amorphous In-Ga-Zn oxide (In:Ga:Zn = 1:3:6), O atom (neighbours Ga at 1.77 Å (which has 4 O), Ga at 1.91 Å (4 O), Zn at 2.07 Å (4 O); 2.45 Å from the defect) at interstitial H (charge -1; as H on metal; nearest metals Zn at 1.7 Å, Ga at 1.7 Å, Zn at 2.5 Å, Zn at 2.9 Å and Zn at 3.1 Å) by r²SCAN (remark: not checked against measurements; a learned potential made the glass; usually not the lowest form at this charge; without the cell's charged background, about 0.2 eV higher per unit of positive charge; with the core hole its sign may differ) → initial-state ΔBE(O 1s) vs. the O mean in the defect-free film -0.50 eV, ΔE_B(O 1s, initial state) with respect to the same site in the defect-free cell -1.10 eV
pristine platinum (111) substrate, W atom (in C5O5W; bonded to 5 C, and to 2 Pt of the surface) of the adsorbed product of the step W(CO)6 → W(CO)5* + CO*, adsorbate coverage of 0.94 per nm² by r2SCAN ΔSCF on r2SCAN+rVV10 geometries (remark: its lab check passed, but had no case like this; the program warned about the relaxation's electronic state; its calibration, in a metal, may not carry over; the product may have lower forms; less sure for a transition metal in a compound) → W 4f7/2 BE (vs. E_F, one-point calibration to experiment) 31.11 eV
gaseous BCl2(PH3), name: dichloro(phosphine)boron by G0W0@ωB97X-D3(BJ)//ωB97X-D3(BJ) (remark: not checked against measurements) → ionisation energy of occupied level 13, counted from the highest, degenerate levels grouped 22.8 eV, ionisation energy of occupied level 14, counted from the highest, degenerate levels grouped 24.7 eV, ionisation energy of occupied level 15, counted from the highest, degenerate levels grouped 25.6 eV
amorphous In-Ga oxide (In:Ga = 1:5), O atom (neighbours Ga at 1.78 Å (which has 4 O), Ga at 1.98 Å (5 O), In at 2.11 Å (6 O)), defect-free, quenched sample 3, 1 eV broadening, energy scale calibrated to ZnO's measured peak by r2SCAN with a full core hole (remark: such values missed their lab check; a learned potential made the glass) → X-ray absorption onset E_onset at the O K edge (0.25 Mb criterion) 532.32 eV, E_centroid (O K-edge XAS, 528–548 eV) 538.82 eV, energy position of peak 1 of 4 in the O K-edge X-ray absorption near-edge structure 534.2 eV, position of the 2nd of 4 oxygen K-edge absorption peaks 537.4 eV, O K-edge absorption peak energy (3rd of 4 peaks) 540.9 eV, 4th peak energy in O K-XANES (of 4 peaks) 544.5 eV
diffusion of the Al self-interstitial along the coincidence interface of NiAl(110) with O-terminated α-quartz SiO2(0001), surface cell ratio 15:8, misorientation 30°, ε1 = 2.9% and ε2 = 0.8% in SiO₂ by RPBE (remark: the same calculation in r2SCAN missed its lab check; an idealized interface; the defect's lowest form includes an antisite, and might come apart) → defect segregation energy, E_seg, from the NiAl bulk to the boundary (negative for attraction) -5.78 eV
gaseous CCl2Br, name: bromodichloromethyl radical by G0W0@ωB97X-D3(BJ)//ωB97X-D3(BJ) (remark: not checked against measurements) → ionisation energy of occupied level 7, counted from the highest, degenerate levels grouped 12.9 eV, ionisation energy of occupied level 8, counted from the highest, degenerate levels grouped 14.2 eV, ionisation energy of occupied level 9, counted from the highest, degenerate levels grouped 15.2 eV, ionisation energy of occupied level 10, counted from the highest, degenerate levels grouped 15.9 eV, ionisation energy of occupied level 11, counted from the highest, degenerate levels grouped 16.3 eV, ionisation energy of occupied level 12, counted from the highest, degenerate levels grouped 19.4 eV
AlN(101̄0) with 1 ML of NH₂ on Al and 1 ML of H on N (1 ML = one per top-layer atom of that element), N atom (in C6H18N3Sn; bonded to 2 C and Sn; accepting an H bond from N) of the adsorbed product of the step N-H* + Sn(NMe2)4 → N-Sn(NMe2)3* + HNMe2, adsorbate coverage of 1.08 per nm² by HSE06 ΔSCF on r2SCAN+rVV10 geometries (remark: its lab check passed, but had no case like this; the product may have lower forms) → N 1s binding energy (referenced to the vacuum level of the adsorbate-free surface, calibrated to one measured line) 401.91 eV, XPS chemical shift of N 1s from the substrate component 0.97 eV
ordered Hf₀.₅Zr₀.₅O₂ (Pc), complex formed by a substitutional Sr impurity at the Hf site and a substitutional N impurity at the O site, polar orthorhombic phase, Hf and Zr in alternate (001) planes, charge +2, spin 1/2, on the O site with 2 Hf and 1 Zr at a mean 2.11 Å, about C1 symmetry, nucleus: Sr with 7 O at 2.26 to 2.79 Å and 1 N at 2.53 Å, part of the defect, 2.53 Å from the atom with the most spin by PBEsol on HSE06 geometries → ⁸⁷Sr quadrupolar coupling constant C_Q 75.0 MHz, spin-up minus spin-down electron count in the atom's Voronoi cell 0.005 electrons
aqueous conversion of [TaO(C9H6NO)(OH)3]⁻ (distorted octahedral, singlet, ligand bound by 1 phenolic O and 1 ring N) to [Ta(C9H6NO)(OH)5]⁻ (octahedral, singlet, ligand bound by 1 phenolic O), balanced by liquid water; ligand, in any protonation state: 8-hydroxyquinolinate by r2SCAN-D4/SMD//B3LYP-D4 with no outer waters (remark: not checked against measurements) → standard Gibbs energy change (ΔG°, 25 °C) 29.4 kJ/mol
clean (110) surface of AlSb, neutral Sn atom on Al's site, A = 1.61 nm² per surface cell by RPBE//r2SCAN+rVV10 (remark: r2SCAN+rVV10 missed its lab check) → ΔE_seg(L6→L1, the top layer), negative for favourable segregation -0.82 eV, 6th-to-2nd-layer segregation energy, negative when segregation is favoured -0.30 eV, total-energy difference E_3rd layer − E_6th layer -0.27 eV, segregation energy from the sixth to the fourth atomic layer, negative if favourable -0.17 eV
corundum (alumina), W interstitial, charge +2, spin 1, about S6 symmetry, nucleus: Al with 6 O at 1.78 to 2.18 Å, 2.31 Å from the atom with the most spin, mean of 2 alike by HSE06 (remark: the isotropic part lacks core polarization) → ²⁷Al isotropic hyperfine coupling constant -22.1 MHz, ²⁷Al dipolar hyperfine coupling b (A_∥ = a_iso + 2b) 0.43 MHz
dissociation of N(CH₃)₂* into CH₃NCH₂* and H* on the Si-terminated Mo₃Si(110) surface precovered with 11.8 Si atoms/nm², in-plane cell area 1.35 nm² by optB88-vdW//rev-vdW-DF2 (remark: the same calculation in rev-vdW-DF2 missed its lab check on clean surfaces' barriers; the surface itself rearranges; the barrier may be too low, as DFT didn't follow the whole path) → activation energy (E_a) relative to the adsorbed reactant state 1.49 eV, transition-state energy relative to the separately adsorbed products 1.35 eV